Computed values

[harmonic transition-state theory on RPBE//rev-vdW-DF2] the reaction Ir(acac)(CO)2* → Ir(CO)2* + acac* on Ir(100), acac: acetylacetonate (remark: it probably has a faster way to split; only an estimate, as no saddle converged): log10 of the forward rate constant in s⁻¹ (200 °C) = 8.1, log10 of the forward rate constant in s⁻¹ (300 °C) = 9.0, log10 of the forward rate constant in s⁻¹ (400 °C) = 9.7, log10 of the backward rate constant in s⁻¹ (300 °C, per site at unit coverages) = 2.6, log10 of the reaction probability per collision from the gas (300 °C) = -1.0
[harmonic transition-state theory on optB88-vdW//rev-vdW-DF2] elementary step CH2CC* → CHCC* + H* at the Si/Ti-terminated (0001) surface of Ti5Si3 (remark: the same calculation in rev-vdW-DF2 missed its lab check on barriers; the program warned about an electronic state): log10 of the forward rate constant in s⁻¹ (200 °C) = 3.9, log10 of the forward rate constant in s⁻¹ (300 °C) = 5.5, log10 of the forward rate constant in s⁻¹ (400 °C) = 6.6, log10 of the backward rate constant in s⁻¹ (300 °C, per site at unit coverages) = -4.7
[harmonic transition-state theory on RPBE//rev-vdW-DF2] Si3H8* → SiH3SiHSiH3* + H*, Ni/Si-terminated NiSi(111), 0.6 iPr-dad nm⁻² precoverage, 1.54 nm² cell, iPr-dad: 1,4-diisopropyl-1,4-diazabutadiene (remark: an adsorbed state may be short-lived; getting through the layer probably has a higher barrier; no saddle, as the path falls straight to the products; the reactant is unbound in this method, so this means little): log10 of the forward rate constant in s⁻¹ (200 °C) = 10.8, log10 of the forward rate constant in s⁻¹ (300 °C) = 11.0, log10 of the forward rate constant in s⁻¹ (400 °C) = 11.1
[harmonic transition-state theory on optB88-vdW//rev-vdW-DF2] the reaction SiH4* → SiH3* + H* on Ru(0001) precovered with 6.9 Cl per nm², 1.02 nm² cell (remark: the same calculation in rev-vdW-DF2 missed its lab check on clean surfaces' barriers; it may split as it lands): log10 of the forward rate constant in s⁻¹ (200 °C) = 10.8, log10 of the forward rate constant in s⁻¹ (300 °C) = 11.2, log10 of the forward rate constant in s⁻¹ (400 °C) = 11.4
[harmonic transition-state theory on RPBE//rev-vdW-DF2] step SiClN(CH3)2* → N(CH3)2* + SiCl* on the tetragonal polymorph of MoSi2, (110) facet, Mo/Si-terminated: log10 of the forward rate constant in s⁻¹ (200 °C) = 4.2, log10 of the forward rate constant in s⁻¹ (300 °C) = 5.8, log10 of the forward rate constant in s⁻¹ (400 °C) = 7.0, log10 of the backward rate constant in s⁻¹ (300 °C, per site at unit coverages) = 5.4
[harmonic transition-state theory on optB88-vdW//rev-vdW-DF2] elementary step H2O(ads) + I(ads) → HI(ads) + OH(ads) on the Si-terminated (110) surface of Mo5Si3 (remark: the same calculation in rev-vdW-DF2 missed its lab check on barriers): log10 of the forward rate constant in s⁻¹ (200 °C, per site at unit coverages) = 2.1, log10 of the forward rate constant in s⁻¹ (300 °C, per site at unit coverages) = 3.9, log10 of the forward rate constant in s⁻¹ (400 °C, per site at unit coverages) = 5.1, log10 of the backward rate constant in s⁻¹ (300 °C, per site at unit coverages) = 11.8
[harmonic transition-state theory on RPBE//rev-vdW-DF2] the reaction SiH4* + F* → SiH3* + HF* on Si-terminated ZrSi2(021) (axes c < a < b) (remark: only an estimate, as no saddle converged): log10 of the forward rate constant in s⁻¹ (200 °C, per site at unit coverages) = 1.6, log10 of the forward rate constant in s⁻¹ (300 °C, per site at unit coverages) = 3.5, log10 of the forward rate constant in s⁻¹ (400 °C, per site at unit coverages) = 4.8, log10 of the backward rate constant in s⁻¹ (300 °C, per site at unit coverages) = 6.1
[harmonic transition-state theory on RPBE//rev-vdW-DF2] CH2C(C)CH2(ads) → CH2C(C)CH(ads) + H(ads) on Al/Cu-terminated η2-CuAl(001) in the b < c < a axis setting: log10 of the forward rate constant in s⁻¹ (200 °C) = -6.6, log10 of the forward rate constant in s⁻¹ (300 °C) = -3.1, log10 of the forward rate constant in s⁻¹ (400 °C) = -0.7, log10 of the backward rate constant in s⁻¹ (300 °C, per site at unit coverages) = 6.4
[harmonic transition-state theory on RPBE//rev-vdW-DF2] the reaction AlClF2* → AlF2* + Cl* on Al/Ru-terminated RuAl(110): log10 of the forward rate constant in s⁻¹ (200 °C) = 11.1, log10 of the forward rate constant in s⁻¹ (300 °C) = 11.4, log10 of the forward rate constant in s⁻¹ (400 °C) = 11.6, log10 of the backward rate constant in s⁻¹ (300 °C, per site at unit coverages) = 12.0, log10 of the reaction probability per collision from the gas (300 °C) = 0.0
[harmonic transition-state theory on rev-vdW-DF2] the reaction Ti(NH2)(HI)I2* → Ti(NH2)I2* + HI* on N/Ti-terminated TiN(100) (remark: this method missed its lab check on barriers; a bond is so stretched that an adsorbate may be little more than its pieces; no saddle was found on the path): log10 of the forward rate constant in s⁻¹ (200 °C) = 12.1, log10 of the forward rate constant in s⁻¹ (300 °C) = 12.4, log10 of the forward rate constant in s⁻¹ (400 °C) = 12.6
[harmonic transition-state theory on r2SCAN+rVV10//rev-vdW-DF2] splitting of surface-bound (CH3)3CNH2 into surface-bound (CH3)3CNH and H on the molybdenum (110) surface already carrying 2.3 cyclopentadienyl ligands per square nanometer, simulation cell of 1.75 nm² in the surface plane (remark: the same calculation in rev-vdW-DF2 missed its lab check on clean surfaces' barriers; may be too fast, as any rise to the separated fragments isn't counted): log10 of the forward rate constant in s⁻¹ (200 °C) = 6.6, log10 of the forward rate constant in s⁻¹ (300 °C) = 7.7, log10 of the forward rate constant in s⁻¹ (400 °C) = 8.5
[harmonic transition-state theory on optB88-vdW//rev-vdW-DF2] reaction H2* → 2 H* on Ru/Si-terminated CsCl-type RuSi(110) precovered with 14.4 Si per nm², simulation cell of 0.97 nm² in the surface plane (remark: the same calculation in rev-vdW-DF2 missed its lab check on clean surfaces' barriers): log10 of the forward rate constant in s⁻¹ (200 °C) = 0.7, log10 of the forward rate constant in s⁻¹ (300 °C) = 2.2, log10 of the forward rate constant in s⁻¹ (400 °C) = 3.3, log10 of the reaction probability per collision from the gas (300 °C) = -9.3